DFT results

* CuNbTe₂ (P2₁/m): DFT (r2SCAN) NN Cu–Cu separation 2.51 Å, distance between the nearest copper and tellurium atoms 2.59 Å, distance between the nearest niobium and tellurium atoms 2.78 Å
* CaPbBr₄ (C2/m): r²SCAN+rVV10 mean atomic volume 33.7 Å3/atom
* Cu₄Zr₇S₁₆ (R3m), vanadium substituting for Zr, site 9b at 0.16 0.84 0.39: r²SCAN with HSE06 band edges zero-phonon line (ZPL) for hole capture at q = -1 0.70 eV, lattice relaxation energy for hole capture by the -1 charge state 0.22 eV, mean phonon energy ħω for hole capture at q = -1 21 meV, lower limit on the Huang–Rhys factor for hole capture by a center of charge -1 10.6, classical nonradiative hole-trapping barrier (defect charge -1 before capture) 0.27 eV, free-to-bound emission peak (radiative hole capture, initial q = -1) 0.48 eV
* SrCaNF (R3m), Sr vacancy, in the growth that favours it most: r²SCAN with HSE06 band edges formation energy for EF in the middle of the band gap 2.63 eV
* KAuSe (Cmcm), N on Se's site: r²SCAN+rVV10 with HSE06 band edges emission FWHM at 300 K for hole capture in charge state -1 0.29 eV
* CuAsBr (R-3m): r²SCAN+rVV10 calculated Eg 0.00 eV
* Hf3GeO8 (I-42m), (101) surface, ending in O over Hf, from the bulk band edges: DFT (r2SCAN) ionization potential 6.90 eV
* wurtzite AlN, Be-H pair (Be_{Al}–Hᵢ): hybrid DFT (HSE06) defect magnetic moment μ in the q = 0 state 0 μ_B, defect magnetic moment μ in the q = -2 state 0 μ_B
* hexagonal Ga2S3 (P61), interstitial Ga, in the growth that favours it most: r²SCAN with HSE06 band edges formation energy for EF in the middle of the band gap 2.11 eV
* Y₃CuSiS₇ (P6₃), antisite Cu on the Si sublattice (CuSi): r²SCAN with HSE06 band edges (remark: further charges may be stable) (2-/3-) CTL above the VBM 1.64 eV, (2-/3-) CTL below the CBM 1.11 eV
* γ-Mg₂GeO₄, (111) slab, top layer a half-occupied layer of Mg, then 4 O, from the bulk band edges: hybrid DFT (HSE06) electron affinity 0.45 eV
* Ba3P2S8 (P-3m1), (10-11) surface, ending in 2 S over Ba: r²SCAN+rVV10 directionally averaged tensile surface stress 0.6 N/m
* Ag₂GaBSe₄ (I-4), Ga vacancy defect (VGa), in the growth that favours it most: r²SCAN with HSE06 band edges ΔEf(q = +3) with the Fermi energy at the VBM 1.32 eV, ΔEf(q = +2) with the Fermi energy at the VBM 1.18 eV, ΔEf(q = 0) with the Fermi energy at the VBM 1.47 eV, ΔEf(q = -2) with the Fermi energy at the VBM 3.30 eV, ΔEf(q = -3) with the Fermi energy at the VBM 4.21 eV
* TiPt₈ (I4/mmm), neutral Pt vacancy defect (VPt), site 8h at 0.34 0.34 0, Pt-rich: DFT (r2SCAN) unrelaxed E_form 1.33 eV, net moment change 0.0 μ_B
* Ag₃P₁₁ (Cm), Se substituting for P (SeP), site 2a at 0.81 0 0.04: r²SCAN with HSE06 band edges (1+/0) CTL above the VBM 0.91 eV, (1+/0) CTL below the CBM 0.53 eV, (0/1-) CTL above the VBM 1.04 eV, (0/1-) CTL below the CBM 0.41 eV
* K₃As (P6₃/mmc), (10-11) slab, top layer K, then 2 K, from the bulk band edges: hybrid DFT (HSE06) electron affinity 1.45 eV
* A-La₂O₃, vacancy-H pair (v_{La}–Hᵢ): hybrid DFT (HSE06) metastable (1-/2-) CTL above the VBM 0.89 eV, metastable (1-/2-) CTL below the CBM 4.41 eV, metastable (2-/3-) CTL above the VBM 5.07 eV, metastable (2-/3-) CTL below the CBM 0.23 eV, metastable (3-/4-) CTL above the VBM 3.16 eV, metastable (3-/4-) CTL below the CBM 2.15 eV
* BaAgScSe₃ (P2₁/m), Mg substituting for Sc (MgSc): hybrid DFT (HSE06) (0/1-) CTL above the VBM 0.03 eV, (0/1-) CTL below the CBM 1.39 eV
* CuGaTeSe (Cc), antisite Cu on the Ga sublattice (CuGa): r²SCAN+rVV10 with HSE06 band edges (0/1-) CTL above the VBM 0.08 eV, (0/1-) CTL below the CBM 1.28 eV, (1-/2-) CTL above the VBM 0.42 eV, (1-/2-) CTL below the CBM 0.94 eV
* thoreaulite (SnTa₂O₆): DFT (r2SCAN) distance between the nearest tantalum and oxygen atoms 1.87 Å, distance between the nearest tin and oxygen atoms 2.16 Å
* LaYPt₂Ga₂ (P-3m1), (0001) slab, top layer a half-occupied layer of La, then PtGa: DFT (r2SCAN) directionally averaged tensile surface stress 0.5 N/m
* Ag3MgF6 (P21/c), (001) surface, ending in 2 F over AgMg, from the bulk band edges: DFT (r2SCAN) electron affinity 6.12 eV
* melilite-type Y₂Be₂GeO₇, (101) slab, top layer BeO (out of BeO₂), then O (out of BeO₂) and YO, from the bulk band edges: DFT (r2SCAN) electron affinity 2.05 eV
* NbCoIrZn (F-43m), (110) surface, ending in NbCoIrZn over NbCoIrZn: DFT (r2SCAN) E_surf 2.37 J/m2
* rocksalt CaSe, Eu substituting for Ca (EuCa): r²SCAN+rVV10 with HSE06 band edges (1+/0) CTL above the VBM 0.88 eV, (1+/0) CTL below the CBM 2.08 eV
* Ga₇BN₈ (Cm), Ga vacancy defect (VGa), site 4b at 0.34 0.24 0.17: r²SCAN with HSE06 band edges (remark: further charges may be stable) number of singly occupied orbitals in the +2 charge state 1, number of singly occupied orbitals in the +1 charge state 0.00, number of singly occupied orbitals in the 0 charge state 1, number of singly occupied orbitals in the -2 charge state 1, number of singly occupied orbitals in the -3 charge state 0.00
* alpha-Zr (P63/mmc), dilute Y solute: DFT (r2SCAN) (remark: it replaces Zr) impurity solution energy relative to its pure element 0.30 eV, solution enthalpy at the solid solubility limit 0.30 eV, misfit volume ΔV 6.5 Å³ per solute atom, E_bind of the solute with its most strongly bound neighboring vacancy 0.13 eV
* Fe₀.₅Cr₀.₅B₄ (Pnnm), randomly mixed alloy: DFT (r2SCAN) E_f -0.18 eV atom⁻¹
* anti-rutile Ti₂N, (001) slab, top layer a half-occupied layer of Ti₂N, then Ti₂N: DFT (r2SCAN) outward displacement of the outermost Ti atoms relative to the slab centre -0.15 Å, outward displacement of the outermost N atoms relative to the slab centre -0.07 Å
* CuMgInTe₃ (Cm), Sn substituting for In (SnIn), in the growth that favours it most: r²SCAN+rVV10 with HSE06 band edges ΔEf(q = +1) with the Fermi energy at the VBM -0.04 eV, ΔEf(q = 0) with the Fermi energy at the VBM 0.79 eV, ΔEf(q = -1) with the Fermi energy at the VBM 1.88 eV
* PtN₂S₂ (C2/m), S vacancy defect (VS): hybrid DFT (HSE06) (1+/0) CTL above the VBM 0.75 eV, (1+/0) CTL below the CBM 1.92 eV, (0/1-) CTL above the VBM 1.92 eV, (0/1-) CTL below the CBM 0.75 eV, (1-/2-) CTL above the VBM 2.61 eV, (1-/2-) CTL below the CBM 0.06 eV
* gahnite (ZnAl₂O₄), migration of the Zn vacancy, ion charge: 2, path: the easiest: r²SCAN on a learned potential's paths migration barrier 0.74 eV